Calculated properties

crystal	system	method	remark	harmonic wavenumber [cm-1]	harmonic wavenumber with D in place of H [cm-1]
α-cristobalite SiO2(101) with a single-silanol density of 4.9 nm⁻²	band of the bend of OH bonded to Hf (mixed with the torsion of OH bonded to Si; one mode per cell) at the reacting site after the step Hf-O-H* + ZrCl4 → Hf-O-ZrCl3* + HCl (earlier: HfCl4 binds at O-H and loses Cl as HCl, then H2O replaces the grafted group's Cl with OH, releasing HCl (three times)), computational cell 1.6 nm² in area	r2SCAN+rVV10	such values missed their lab check in r2SCAN+rVV10; the product may have lower forms	468	361